[DFT-PBE] ZrTiN2 [P-6m2] (remark: doubtful: it includes the strain energy of another functional's geometry): formation enthalpy = -1.62 eV atom⁻¹
[DFT-PBEsol] CsLa2CAs [P4mm]: formation enthalpy = -0.15 eV atom⁻¹
[PW91] AgLiBeS2 [I-4m2] (remark: doubtful: it includes the strain energy of another functional's geometry): formation enthalpy = -0.57 eV atom⁻¹
[DFT-r2SCAN] ZrCs2Br3I3 [#160]: formation enthalpy = -1.84 eV atom⁻¹